Calculated properties

formula  system  theory  result
first-formed intermediate in the aqueous reaction of H2PO4⁻ with the WO3 model cluster WO2(OH)-OWO2OH that breaks the tungsten–oxygen bond  3 further explicit waters, etchant at 1 mol/L, a path on which the metal first binds the new group; at this point: with the bond whole and a new group other than water on the metal  B3LYP-D4/C-PCM  W-O distance (bond to the leaving group) 2.124 Å
transition state 2 of the WO2(OH)-OWO2OH + HF2⁻ reaction in aqueous solution (W–O scission, cluster model of WO3)  2 further explicit waters, etchant at 1 mol/L, a path on which the metal first binds the new group; at this point: W-F forms and H transfer  B3LYP-D4/C-PCM  W-O distance (bond to the leaving group) 1.980 Å; magnitude of the imaginary frequency 346 cm-1; W-F distance (forming bond) 2.385 Å; angle between the forming bond and the bond to the leaving group 78 degrees